Computed values

formula & symmetry & system & functional & result \\
\hline
Ti2CoRuSi2 & R3m & - & DFT-HSE06 & calculated band gap 0.00 eV \\
Tl2ZnF4 & I4/mmm & -2% biaxial strain in the (001) plane & DFT-r2SCAN & volume 16.4 Å³/atom \\
Co2 Pt1 V3 & P4/mmm, tetragonal & - & DFT-r2SCAN & density of states within about 0.2 eV of the Fermi level 1.047 states/eV per atom; elastic constant C11 442.7 GPa; elastic constant C12 137.8 GPa; elastic constant C13 179.4 GPa; elastic constant C44 124.9 GPa \\
Al1 C2 Fe6 Sn1 & I4/mmm, tetragonal & - & DFT-PBEsol & magnetic moment 0.09 μB/atom \\